amorphous phase of In-Ga-Zn-O with 2:1:3 cation stoichiometry, O atom (neighbours Ga at 1.86 Å (which has 4 O), Zn at 2.10 Å (4 O), Zn at 2.19 Å (4 O), In at 2.19 Å (5 O); 2.37 Å from the defect) at an O vacancy (charge 0; the missing O was bonded to 2 In, 1 Ga and 1 Zn; nearest metals In at 1.9 Å, In at 2.2 Å, Ga at 2.4 Å, Zn at 3.0 Å and Zn at 3.4 Å), 1 eV broadening applied, energy calibrant: measured ZnO peak; LAK with a full core hole on r2SCAN geometries (remark: such values missed their lab check; a learned potential made the glass; includes a lasting rearrangement of the glass); O K-edge absorption threshold (taken at a cross-section of 0.25 Mb) 531.55 eV; O K-edge XAS intensity-weighted average energy (IWAE, 528–548 eV) 538.42 eV; position of the 1st of 3 absorption peaks at the O K edge 534.6 eV; O K-edge NEXAFS peak energy (2nd peak out of 3) 539.7 eV; O K-edge XAS peak energy E_peak (3rd of 3) 545.9 eV
Si(110), with one H on each top Si atom, etch step (*Si)(*SiH)Si(OH)2 + H2O(g) + NH3(g) → (*Si)Si(OH)3 + *SiH2 + NH3(g) (H2O breaking the Si-Si chain bond, with NH3 as the proton's relay; once the site has reacted with 1 H2O), 1.25 nm² cell; HSE06-D3(BJ)//r2SCAN+rVV10 (remark: not checked against measurements; other bonds change too); E(separated products) − E(separated reactants) -0.19 eV; reaction energy from separated reactants to adsorbed products -0.32 eV; desorption energy of the gas-phase product 0.13 eV